Simulation summary

[DFT-PBEsol] Nb6Pt3CuNi2 (space group C2/m, monoclinic), at 20 GPa: lowest Γ-point phonon frequency excluding acoustic modes (imaginary reported as negative) = 98.70 cm^-1
[r²SCAN+D4] Cs2SrCdCl6 (space group Fm-3m, cubic): mean atomic volume = 32.1 Å³/atom
[r²SCAN+rVV10] ordered FrAuSe0.75S0.25 (space group Imm2, orthorhombic): E_f = -0.83 eV per atom
[WC] CoNiB2 (space group Amm2, orthorhombic): density of states within about 0.2 eV of the Fermi energy = 0.514 states/eV per atom, average vF = 3.280 10⁵ m/s